Calculated properties

1. Ta2Mn (P21/m, monoclinic): MACE-MPA-0 (machine-learned potential) lowest optical phonon at the zone centre (negative if imaginary) 62.54 cm⁻¹
2. ZrTiNb2Si2 (P4mm): r²SCAN lowest optical phonon at the zone centre (negative if imaginary) 138.2 cm⁻¹